r2SCAN+rVV10 run on RbMg4Bi2Sb [P4/mmm] finished: average Bader charge of Rb = 0.79 e, average Bader charge of Mg = 1.52 e, average Bader charge of Bi = -2.15 e, average Bader charge of Sb = -2.55 e
DFT-r2SCAN run on LiRa4Sb3O12 [Im-3m], 121Sb Mössbauer spectrum finished: Sb Mössbauer isomer shift with respect to InSb = 6.68 mm/s, antimony nuclear quadrupole coupling e²Qq = 13.63 mm/s, Sb-site Vzz = -31.1 ×10²¹ V/m², EFG asymmetry parameter η at the Sb site = 0.00